Simulation summary

With HSE06 ΔSCF on r²SCAN+rVV10 geometries, we obtain for a C atom (bonded to H and 2 C) of intact adsorbed acetylacetone (enol) on aminated m-HfO2(001) with 3.8 bridging NH2/nm² and 3.8 bridging OH/nm² (coverage 0.95 × 10¹⁴ cm⁻²) (remark: not checked against measurements; the surface is metastable, as it has a lower form; at best metastable, as a reacted form is lower) a chemical shift ΔEb of the C 1s photoelectron line, taking C attached to H and 2 other C in gaseous acetylacetone as zero of -0.21 eV.

Calculations on Co on Ti's site in rutile TiO2 [P42/mnm] (net spin 1 μB at charge 0 and 2 μB at charge -1, in a metastable form at charge -1) with r²SCAN (remark: the same atoms are lower as another defect; a lower electronic state was found; depends on the cell's size; such energies were too low in their lab check) yield a vertical emission energy for radiative electron capture at charge state 0 of 0.65 eV.

With rev-vdW-DF2, we obtain for the RuCl4 adsorbate on the Al termination of RuAl(100) with an existing CH3CH(CH2)CH3 adlayer (2.8 CH3CH(CH2)CH3 nm⁻²) (in-plane cell area 1.07 nm²) (remark: the layer rearranges into a higher form than its reference, and a lower one may exist) a closest Ru(ads)–Al(surf) contact of 2.34 Å, a closest Cl(ads)–Al(surf) contact of 2.27 Å and a maximum Ru–Cl bond distance in the adsorbate of 2.41 Å.

With GGA-PBEsol, we obtain for the band of the N-H stretch of hydrogen-bonded NH bonded to three Al (one mode per cell) at the reacting site after the step O-H* + HfCl4 → O-HfCl3* + HCl on AlN(10-10), with one OH on each top Al and one H on each top N (0.9 nm² cell) (remark: not checked against measurements; the product may have lower forms; rough, from few k-points) an integrated IR absorption intensity per cell, summed over both in-plane polarisations of 180 km/mol.

Calculations on C migration by the interstitial mechanism in Ti2AlN [P63/mmc] (at rest C takes a site of N and pushes that atom out, at the highest saddle for diffusion within the (001) plane, C next to 3 Al and 2 Ti) with r²SCAN yield a lower vibrational energy ħω of C perpendicular to the migration path (host atoms fixed) of 30 meV and a higher vibrational energy ħω of C perpendicular to the migration path (host atoms fixed) of 96 meV.

Calculations on an O atom (bonded to 1 In and 3 Zn; 3.28 Å from the defect) at an O vacancy (charge +2; the missing O was bonded to 2 In and 2 Zn; nearest metals In at 2.1 Å, Zn at 2.2 Å, In at 2.6 Å, Zn at 2.8 Å and In at 3.4 Å) in amorphous oxide with a metal composition of In:Ga:Zn = 5:1:3 with r²SCAN (remark: such values missed their lab check; a learned potential made the glass) yield a ¹⁷O C_Q of 2.29 MHz and a quadrupolar asymmetry parameter ηQ of 0.41.

Calculations on HCl + GeF2(OH)(OSiH3) → SiH3(OH) + GeF2Cl(OH) (in water) (undissociated solutes at 1 mol L⁻¹ in pure water, no explicit solvent molecules) with ωB97M-V/SMD//B3LYP-D4 (remark: checked against only a few measurements) yield a ΔrG(25 °C) of -21.9 kJ/mol and an electronic reaction energy ΔE of -21.3 kJ/mol.

With r²SCAN+rVV10//rev-vdW-DF2, we obtain for the ALD surface step CH3OH* + F* → CH3O* + HF* on Rh(111) with 9.9 nm⁻² of preadsorbed F (in-plane cell area 1.01 nm²) (remark: the same calculation in rev-vdW-DF2 missed its lab check on clean surfaces' barriers; the slab's lower magnetic state isn't used; it binds differently on the clean surface) a ΔEa,app (covered − clean), with gas-phase reference states of 0.50 eV.

With RPBE + transition-state theory with a kT/h prefactor, we obtain for a Ge dangling bond (backed by three Ge) near the interface of Al2O3 on Ge(001) (0.7 Å into the Ge from interface 1, the upper (001) face of Ge against Al2O3, total charge 0, reaction: Ge-H → bare Ge + H on a nearby anion) (remark: one path at one site in one model; not checked against measurements) a log10 of the reverse-reaction rate per second with zero-point vibrational energy correction, 125 °C of -1.5 and a log10 of the reverse-reaction rate per second with zero-point vibrational energy correction, 400 °C of 4.6.

Calculations on an ordered monolayer of the carboxylic acid C13H26O2 (R-COOH → RCOO* + H*, R = dodecyl, H* on a surface anion) on bare (110) surface of RuO2 (Γ = 3.4 molecules nm⁻², 2/cell) with BEEF-vdW on rev-vdW-DF2 geometries (remark: not checked against measurements; r2SCAN+rVV10's magnetism here may be an artefact) yield a work function of the unfunctionalized surface of 5.79 eV.

With B3LYP-D4/C-PCM, we obtain for the third transition state in the aqueous cleavage of the Si-O bond of Si(CH3)(OH)2-OSi(OH)3 (a cluster model of a low-k organosilicate) by HF2⁻ with NH4⁺ (3 further explicit waters, etchant at 1 mol/L, its parts already together, associative path; at this point: H transfer) a distance between the central Si and the leaving O of 1.897 Å and a magnitude of the imaginary wavenumber of 651 cm-1.

Calculations on a free-standing (001) nanofilm (thickness 0.57 nm) of TaP [I41md, #109] (thickness: 4 atomic layers, termination: asymmetric (Ta on top), top-side adsorbate: ordered N at 9 atoms/nm², temperature: 300 K, transport axis: in-plane <100> with the higher conductance) with RPBE on rescaled r²SCAN geometries (remark: not checked against measurements) yield a width-normalized ballistic conductance at ΔEF = -0.2 eV of 7.37 G₀/nm, a width-normalized ballistic conductance at ΔEF = -0.1 eV of 8.46 G₀/nm, a width-normalized ballistic conductance at ΔEF = +0.1 eV of 4.74 G₀/nm and a width-normalized ballistic conductance at ΔEF = +0.2 eV of 3.91 G₀/nm.

Calculations on a Ga atom (neighbours O at 1.84, 1.85 and 1.93 Å; H at 1.57 Å; nearest metal In at 2.98 Å; 1.57 Å from the defect) at an O vacancy holding one H (charge +1; as H on metal; the missing O was bonded to 1 In and 2 Ga; nearest metals Ga at 1.7 Å, Ga at 2.1 Å, In at 2.5 Å, Ga at 3.0 Å and Zn at 3.6 Å) in amorphous oxide with a metal composition of In:Ga:Zn = 3:2:1 with r²SCAN ΔSCF (remark: not checked against measurements; a learned potential made the glass; without the cell's charged background, about 0.2 eV higher per unit of positive charge) yield an EB(Ga 2p) − ⟨EB(Ga 2p, defect-free film)⟩ of -0.28 eV.

With ωB97M-V//r²SCAN+rVV10, we obtain for the reaction O-H* + O-TiBr3* → (O)2TiBr2* + HBr (later ligand exchange; following O-H* + TiBr4 → O-TiBr3* + HBr; the grafted Ti is bonded to one O and one OH of the surface) on amorphous SiO2 with 4.1 OH per nm² (1.45 nm² cell) (remark: not checked against measurements; one patch of a glass that a learned potential made) a reaction energy ΔEr to the isolated products of 0.49 eV, a reaction energy to the adsorbed products, before desorption of 0.21 eV and a ΔE_des of the gaseous product of 0.28 eV.

With CCSD(T)//ωB97X-D3(BJ), we obtain for the gas-phase dissociative ionization e⁻ + NbFCl4 → NbFCl3 + Cl⁺ + 2 e⁻ (remark: not checked against measurements; some of this molecule's thresholds have a large triples correction) an Eth (thermochemical, 0 K) of 15.97 eV.

With optB88-vdW//rev-vdW-DF2, we obtain for *CH3CH2I → *CH3CHI + *H on (CH3)3CN*-precovered Mo(110), 2.9 (CH3)3CN* nm⁻² (in-plane cell area 1.75 nm²) (remark: not checked against measurements) a ΔE of reaction with adsorbates at infinite separation of 1.45 eV.